[MACE-MPA-0 (machine-learned potential)] Ca2HfOS3 (space group Immm) (remark: without LO-TO splitting): maximum zone-center phonon frequency (no LO-TO splitting) = 501 cm-1